Crystal  Symmetry  System  Method  Remark  Result
(110) intermetallic Y2NiZn surface  Fm-3m  4.8 Å film  HSE06  doubtful: it includes the strain energy of another functional's geometry  E_surf 1.0 J/m²
Fe2AlSi  Pm-3m  neutral Fe-on-Al antisite (8-fold site), 32-atom cell, from the pure elements  r2SCAN  -  E_form 0.4 eV
BaSrAg8Zn2  P-6m2  -  PBEsol  -  volume 21 Å3/atom
B1 CdSe  -  selenium-site bromine, 1 in 16  PBEsol  -  substitution energy E_sub -0.9 eV
cobalt zinc antimonide CoZnSb  F-43m  neutral cobalt vacancy, 24-atom cell  PBEsol  -  D(E) averaged from about 0.4 eV below to about 0.4 eV above EF 0.692 states/eV per atom
Y12Ni6Sn  Im-3  Pt substituting for Ni, 1 in 12  HSE06  -  D(E) averaged from about 0.4 eV below to about 0.4 eV above EF 0.643 states/eV per atom
Ba2Zn2PAsO  Cm  zinc-site copper (site 2 of 2), 1 in 8  PET-OMat-S (machine-learned potential)  -  substitution energy E_sub 0.7 eV
half-Heusler TiPtGe  F-43m  germanium-site sodium, 1 in 8  PBEsol+SOC  -  largest single-site spin moment (m_max) 0.227 μB; maximum absolute m_orb over all atomic sites 0.020 μB
tantalum niobium carbide Ta4Nb2C5  C2/m  -  PBEsol  -  K0 279 GPa
BeZn2SeTe2  P3m1  -  HISS  -  calculated direct band gap 2.174 eV
scandium zinc aluminum silicide Sc3ZnAl3Si2  P-62m  zinc-site gold, 16.7% Au  PBEsol  -  D(E) averaged from about 0.4 eV below to about 0.4 eV above EF 0.497 states/eV per atom
Mg6La2Ge3  P-62m  (10-10) surface, 21.3 Å film  r2SCAN  -  D(E) averaged from about 0.2 eV below to about 0.2 eV above EF 0.278 states/eV per atom
(010) intermetallic MnCo2 surface  Cmcm  6.3 Å film  r2SCAN  -  D(E) averaged from about 0.2 eV below to about 0.2 eV above EF 1.188 states/eV per atom; spin polarization P close to the Fermi level -63.25 %; largest single-site spin moment (m_max) 3.267 μB
palladium cobalt nickel germanide PdCo2NiGe2  P3m1  nickel-site iron, 1 in 6  PBEsol  -  D(E) averaged from about 0.4 eV below to about 0.4 eV above EF 0.812 states/eV per atom; spin polarization P close to the Fermi level -16.06 %; largest single-site spin moment (m_max) 0.815 μB
LiO2Cl  P4_2/ncm  -  rev-vdW-DF2  -  harmonic mean of the directional hole effective masses 4.563 m₀
vanadium tungsten molybdenum silicide VW2MoSi8  P4/mmm  silicon-site antimony (next to 5 Si, 4 V and 1 W), 1 in 32  PBEsol  -  D(E) averaged from about 0.4 eV below to about 0.4 eV above EF 0.219 states/eV per atom
(10-10) intermetallic MoCo5 surface  P-62m  11.3 Å film  r2SCAN+rVV10  doubtful  D(E) averaged from about 0.2 eV below to about 0.2 eV above EF 1.046 states/eV per atom; spin polarization P close to the Fermi level -29.48 %; largest single-site spin moment (m_max) 1.899 μB
magnesium cadmium zinc telluride MgCd2Zn3Te6  Pmm2  neutral tellurium vacancy (site 6 of 6), 24-atom cell, from the pure elements  HSE06  doubtful: it includes the strain energy of another functional's geometry  E_form 2.9 eV
strontium copper platinum oxide Sr3CuPtO6  C2/c  platinum-site antimony, 1 in 4  r2SCAN  not the ground state  a-axis length 9.354 Å; cell parameter along the b axis 9.765 Å; lattice parameter c 6.735 Å; ⟨d⟩ from the doped site to its 6 NNs 1.995 Å; volumetric strain based on volume per atom 1.026 %
Ga2Al2P3Sb  C2  neutral phosphorus on the aluminum site, 32-atom cell  LDA  -  calculated E_gap (HOMO-LUMO) 0.000 eV
Ti3Rh6Sn2Ge  Immm  -  r2SCAN+SOC  -  volume 15 Å3/atom
BaRa2Al3Si3H3  R3  -  HLE17  -  electron effective mass m* 0.46 m₀
Li2Ba2PSb  P-6m2  neutral phosphorus vacancy, 24-atom cell  r2SCAN  -  total spin magnetic moment of the cell 0.925 μB; largest single-site spin moment (m_max) 0.013 μB
intermetallic NbVFe2  P4/mmm  vanadium-site tungsten, 1 in 8  SevenNet-l3i5 (machine-learned potential)  doubtful: it relaxed to a cell whose proportions differ from the given one's by over 8%  substitution energy E_sub 0.8 eV